Nb2TcB2 [#127] by anisotropic Eliashberg theory in PBEsol → Tc obtained by solving the anisotropic Eliashberg equations 2.3 K
ordered Mg0.5Zn0.5Al [#63], wavelength: 532, thickness: 10 by DFT (PBEsol) → smallest principal value of ħω_p 6.01 eV, spectral reflectance at 532 nm 82 %, localized surface plasmon resonance quality factor −ε1/ε2 at 532 nm 1.23, color coordinate L* 92, CIE a* -1, b* (yellowness/blueness) -2